Computed values

Task: estimate the LAK on r2SCAN geometries result for an In atom (bonded to 6 O; 3.28 Å from the defect) at an O vacancy (charge 0; the missing O was bonded to 3 In and 1 Zn; nearest metals Zn at 1.7 Å, In at 1.8 Å, In at 2.6 Å, In at 3.1 Å and In at 3.3 Å) in non-crystalline InGaZnO4 formed by cooling at 3 kelvin per picosecond (remark: such values missed their lab check, which had only other elements; a learned potential made the glass).
Answer: quadrupole coupling C_Q of ¹¹⁵In -189 MHz

Task: estimate the r2SCAN result for an In atom (bonded to 6 O at 2.07 to 2.42 Å) in amorphous In2O3 (defect-free, quenched sample 4) (remark: such values missed their lab check, which had only other elements; a learned potential made the glass).
Answer: quadrupole coupling C_Q of ¹¹⁵In 138 MHz and field-gradient asymmetry η 0.84

Task: estimate the HSE06 on r2SCAN geometries result for an In atom (bonded to 6 O; 2.95 Å from the defect) at interstitial H (charge +1; as a hydroxyl; nearest metals Ga at 2.4 Å, In at 2.6 Å, In at 2.6 Å, In at 2.9 Å and Ga at 3.2 Å) in In-Ga-Zn oxide (amorphous, 4:1:1 metal atomic ratio) (remark: such values missed their lab check, which had only other elements; a learned potential made the glass; the sign means little, as η is near 1).
Answer: quadrupole coupling C_Q of ¹¹⁵In -131 MHz

Task: estimate the HSE06 on r2SCAN geometries result for an In atom (bonded to 5 O; 3.99 Å from the defect) at an O vacancy holding two H (charge 0; as two H on metals; the missing O was bonded to 2 In, 1 Ga and 1 Zn; nearest metals Ga at 2.2 Å, Zn at 2.2 Å, In at 2.2 Å, In at 2.3 Å and In at 3.6 Å) in In-Ga-Zn oxide (amorphous, 10:1:1 metal atomic ratio) (remark: such values missed their lab check, which had only other elements; a learned potential made the glass).
Answer: quadrupole coupling C_Q of ¹¹⁵In -351 MHz

Task: estimate the LAK on r2SCAN geometries result for an In atom (bonded to 5 O; to 4 O without the defect; 3.26 Å from the defect) at an O vacancy holding one H (charge -1; as H on metal; the missing O was bonded to 3 In and 1 Zn; nearest metals In at 2.0 Å, In at 2.1 Å, Zn at 2.3 Å, In at 2.5 Å and Zn at 3.3 Å) in In-Ga-Zn oxide (amorphous, 2:1:1 metal atomic ratio) (remark: such values missed their lab check, which had only other elements; a learned potential made the glass; it may ionize in a larger cell; metals trap two of the electrons, and in HSE06 such forms are almost never as stable as charge +1; includes a lasting rearrangement of the glass).
Answer: quadrupole coupling C_Q of ¹¹⁵In -165 MHz

Task: estimate the HSE06 on r2SCAN geometries result for an In atom (bonded to 5 O; 2.67 Å from the defect) at an O vacancy holding one H (charge +1; as H on metal; the missing O was bonded to 3 In and 1 Ga; nearest metals Ga at 1.7 Å, In at 2.3 Å, In at 2.6 Å, In at 2.7 Å and In at 3.3 Å) in amorphous In-Ga-Zn oxide (In:Ga:Zn = 3:1:1) (remark: such values missed their lab check, which had only other elements; a learned potential made the glass).
Answer: quadrupole coupling C_Q of ¹¹⁵In -427 MHz

Task: estimate the r2SCAN result for an In atom (bonded to 6 O; 3.63 Å from the defect) at interstitial H (charge -1; as H on metal; nearest metals Ga at 1.8 Å, In at 1.8 Å, Zn at 2.5 Å, In at 2.8 Å and Ga at 2.8 Å) in In-Ga-Zn oxide (amorphous, 4:2:3 metal atomic ratio) (remark: such values missed their lab check, which had only other elements; a learned potential made the glass; usually not the lowest form at this charge).
Answer: quadrupole coupling C_Q of ¹¹⁵In -105 MHz and field-gradient asymmetry η 0.73